First-principles data

[GGA-PBEsol] Hg2CdMgSe4 (space group #121), Cu substituting for Cd, 1/4 substitution: substitution energy = 1.4 eV
[r²SCAN] Mg2MnO3 (space group Immm), Al substituting for Mn, 1 in 6: substitution energy = 0.3 eV
[PET-OMat-S (machine-learned potential)] Zn2Co3Ge2 (space group #166), Rh substituting for Co (11-fold site), 1/12 substitution: substitution energy = -0.5 eV
[HSE] 6H-FeBaO3, B substituting for O (site 1 of 2), 1/18 substitution (remark: doubtful: the cell isn't fully relaxed): substitution energy = -2.3 eV
[r²SCAN] stannite SnZnCu2S4, Lu substituting for Sn, 1/4 substitution: substitution energy = -3.2 eV
[GGA-PBEsol] M'-YTaO4 (space group P2/c), Sr substituting for Y, 1 in 4: substitution energy = 4.5 eV
[optB88-vdW] A15 SnMo3 (space group #223), Na substituting for Sn, 1/8 substitution (remark: doubtful: it includes the strain energy of another functional's geometry): substitution energy = 2.1 eV
[LDA] AlB2-type YB2, Pt substituting for Y, 1/18 substitution (remark: doubtful: it includes the strain energy of another functional's geometry): substitution energy = 1.8 eV
[GGA-PBEsol] MgPd5 (space group R32), Au substituting for Pd (next to 2 Mg and 10 Pd), 1 in 20: substitution energy = -0.2 eV
[GGA-PBEsol] Ru2Ba3NaO9 (space group #164), Ca substituting for Ba (site 1 of 2), 1/6 substitution: substitution energy = 0.6 eV
[vdW-DF-cx] ZnO (space group #156), Cd substituting for Zn (site 6 of 6), 1/18 substitution (remark: doubtful: it includes the strain energy of another functional's geometry): substitution energy = 1.1 eV
[GGA-PBEsol] double perovskite LaMgNaTeO6, Li substituting for Na, 1/4 substitution: substitution energy = 0.1 eV